Computed values

compound & symmetry & theory & lowest ω_opt(Γ) (< 0 if imaginary) [cm⁻¹] \\
\hline
B4N3P & Imm2 & PBE+D4 & -199.5 \\
hexagonal CdTe & - & PET-OMAD-S (machine-learned potential) & 27.39 \\